First-principles data

Task: estimate the r2SCAN+rVV10 with HSE06 band edges result for Er on Mo's site in 2H-MoSe2 [P63/mmc] (remark: a charge may not be stable; this method missed its lab check).
Answer: lower end of the stable charge-state range -3 e

Task: estimate the HSE06-D3(BJ)//r2SCAN+rVV10 result for the etch step (*N)2(*NH)Si(NH2) + HF(g) + HF(g) → (*N)(*NH)SiF(NH2) + *NH + HF(g) (HF breaking the Si-N back bond (to *N), with a second HF as the proton's relay) on amorphous Si3N4 with NH2 and NH surface densities of 4.3 and 4.3 nm⁻² (surface Si with pre-reaction bonds to N of 1.71, 1.71, 1.81 and 1.85 Å, of which the 1.81 Å one breaks, lateral cell area 1.16 nm²) (remark: not checked against measurements; a proton is already shared or passed in the adsorbed state; one patch of a glass that a learned potential made; one site of one small amorphous model; the surface is metastable, as it has a lower form).
Answer: pre-reaction coadsorption energy of the two molecules (negative values indicate binding) -1.78 eV

Q: What does r2SCAN molecular dynamics give for the recoil ejection of Cl from the surface of initially bare cubic TaN(100), then modified (added Cl: 7.8 per nm²) (kick along the outward normal to the Cl atom, which has 1 Cl-Ta bond to the surface and is outermost, 0.77 nm² cell at 0 K, one trajectory after a recoil of 4.227 eV)?
A: The ΔE_pot at 13.02 fs is 1.17 eV, the ΔE_pot at 24.98 fs is 2.16 eV, the ΔE_pot at 41.73 fs is 2.83 eV, the ΔE_pot at 64.18 fs is 3.25 eV and the ΔE_pot at 89.45 fs is 3.28 eV.

Task: estimate the r2SCAN ΔSCF result for an O atom (neighbours Ga at 1.92 Å (which has 4 O), Ga at 1.93 Å (4 O), Zn at 2.22 Å (4 O), Zn at 2.25 Å (4 O); 1.72 Å from the defect) at an O vacancy (charge +2; the missing O was bonded to 2 Ga and 1 Zn; nearest metals Ga at 2.0 Å, Zn at 2.1 Å, Zn at 2.7 Å, Ga at 3.2 Å and Ga at 3.2 Å) in amorphous phase of In-Ga-Zn-O with 2:3:1 cation stoichiometry (remark: not checked against measurements; a learned potential made the glass; includes a lasting rearrangement of the glass; without the cell's charged background, about 0.2 eV higher per unit of positive charge).
Answer: O 1s binding energy relative to the average for oxygen in the defect-free film 1.12 eV

Task: estimate the PBEsol on HSE06 geometries result for Al on Sn's site next to Al on Sn's site in rutile SnO2 [P42/mnm] (charge 0, spin 1, about C1 symmetry, nucleus: Sn with 6 O at 2.06 to 2.10 Å, 3.54 Å from the atom with the most spin) (remark: not a gapped ground state in this method).
Answer: Voronoi spin population of the atom -0.002 electrons

Task: estimate the DFT-HSE06 result for Li on Mg's site next to N on O's site in MgO [Fm-3m] (charge -1, spin 1/2, about C4v symmetry, nucleus: O with 6 Mg at 2.09 to 2.15 Å, 2.97 Å from the atom with the most spin, mean of 4 alike).
Answer: isotropic hyperfine parameter a for ¹⁷O -4.71 MHz, A_dip(¹⁷O) (A∥ = A_iso + 2A_dip) -2.98 MHz, electric quadrupole interaction constant eQV_zz/h of O-17 -0.10 MHz, Voronoi spin population of the atom 0.015 electrons, net s-electron spin within the atom's projector augmented-wave sphere 0.001 electrons and integrated p spin density inside the atomic PAW sphere 0.013 electrons

Task: estimate the rev-vdW-DF2 result for the reaction Ni(CH2CHCH2)(Cp)* → Ni(CH2CHCH)(Cp)* + H* on Si-terminated NiSi2(111) precovered with 5.2 CH2CHCH2 per nm² (A = 1.15 nm²) (remark: this method missed its lab check on clean surfaces' barriers; the layer has a lower arrangement that the search missed; the surface itself rearranges; counts from the reactant's rearranged layer; the top may be too high, as its layer is in a higher form than the reactant's; the search may have missed a lower arrangement of the layer).
Answer: Ea,app (from the gas-phase reactant) 1.39 eV

Q: What does transition-state theory on rev-vdW-DF2//r2SCAN+rVV10 give for the reaction O-InMe2* + N2O → O-InMe(OMe)* + N2 (oxidant's insertion; following O-H* + InMe3 → O-InMe2* + CH4; the grafted In is bonded to one O and one OH of the surface) on In2O3(111) (bixbyite, hydroxylated, 3.4 bridging OH per nm²) (simulation cell of area 1.78 nm²) (remark: not checked against measurements)?
A: The common logarithm of the rate coefficient in s⁻¹ for reaction from the adsorbed state at T = 300 °C is -2.5 and the common logarithm of the rate coefficient in s⁻¹ for reaction from the adsorbed state at T = 400 °C is -0.2.

Q: What does DFT-r2SCAN give for In on Hf's site in HfO2 [Pca21] (net spin 1 μB at charge -2 and 0 μB at charge -3) (remark: one charge is never the lowest (negative U); the same atoms are lower as another defect; this method missed its lab check)?
A: The charge-state transition level (2-/3-) referenced to the VBM is 4.51 eV and the charge-state transition level (2-/3-) under the CBM is 0.43 eV.

Task: estimate the RPBE//rev-vdW-DF2 result for the reaction SiH2I2* → SiHI2* + H* on Si-terminated IrSi(011) (axes b < a < c) precovered with 4.4 PF3 per nm² (A = 1.57 nm²) (remark: not checked against measurements; an adsorbed state may be short-lived).
Answer: ΔE_rxn (species adsorbed separately) 1.42 eV

Q: What does r2SCAN+rVV10//rev-vdW-DF2 give for adsorbed HCOOH → adsorbed HCOO + adsorbed H on Rh(111) bearing 2.5 Me-amd ligands per nm² (1.57 nm² cell, Me-amd: N,N'-dimethylacetamidinate) (remark: not checked against measurements; the slab's lower magnetic state isn't used)?
A: The ΔE_rxn (species adsorbed separately) is -0.84 eV.

Task: estimate the r2SCAN+rVV10 result for the reaction Si-CH3 + HBr → Si-Br + CH4 of one molecule with one Si-CH3 bond in amorphous hydrogenated silicon carbide (a-SiC:H) containing 42 at.% hydrogen (Si40C44H60 model) (one Si–C site (1.87 Å) chosen for a low transition state, Si attacked and bonded to 1 H and 3 C, C leaving and bonded to 3 H and 1 Si at 107°, 112° and 114° to the bond) (remark: barely checked against measurements; the glass is a bond-switching model; probably about 0.2 eV too low, to judge by coupled cluster on molecules; a higher saddle may lie on the way).
Answer: transition-state energy relative to the gas-phase molecule and pristine glass 0.75 eV and activation energy Ea from the lowest-energy pre-reaction state at the bond 0.69 eV